DFT results

## YAgGe (P63/mmc)
r2SCAN results
ΔEf: -0.66 eV atom⁻¹

## CsCl-type PdAl
PET-OMat-S (machine-learned potential) results
B0: 148 GPa